crystal, functional, remark, ΔH_298K for the reaction [kJ/mol], molar reaction entropy Δ_rS_m at 298 K and 1 bar [J/(mol K)]
gas-phase reaction Hf(vinyl)Cl3 → HfHCl3 + C2H2, PBE0-D3(BJ), not checked against measurements, 213.1, 131